{"formula": "melt-quenched amorphous InGaZnO4 (quench rate 270 K/ps)", "case": "O atom (neighbours Ga at 1.88 Å (which has 4 O), Ga at 1.89 Å (4 O), Ga at 2.01 Å (4 O); 2.16 Å from the defect) at an O vacancy holding one H (charge +1; as H on metal; the missing O was bonded to 2 In and 2 Ga; nearest metals Ga at 1.8 Å, In at 2.1 Å, Ga at 2.3 Å, In at 2.5 Å and In at 3.6 Å)", "xc": "LAK ΔSCF on r²SCAN geometries", "remark": "not checked against measurements; a learned potential made the glass; without the cell's charged background, about 0.2 eV higher per unit of positive charge", "XPS chemical shift ΔE_b of the O 1s level relative to its mean in the defect-free film [eV]": 0.74}
{"formula": "α-cristobalite SiO2(101) with 4.9 Q³ silanols/nm²", "case": "O atom (in Cl2H2MoO2; bonded to H and Mo; one of 2 alike) of the adsorbed product of the step O-MoCl3(OH)* + H2O → O-MoCl2(OH)2* + HCl (earlier: MoCl5 binds at O-H and loses Cl as HCl, then H2O replaces the grafted group's Cl with OH, releasing HCl), coverage 0.61 per nm²", "xc": "HSE06 ΔSCF on r²SCAN+rVV10 geometries", "remark": "not checked against measurements; the product may have lower forms", "O 1s BE shift from O with 2 bonded H neighbors in H2O vapor [eV]": -2.17}